Simulation summary

Calculations on the (010) surface of CsAuS (cesium gold sulfide) [No. 63] (film 8.4 angstroms in thickness) with TM yield an electron affinity of 2.23 eV.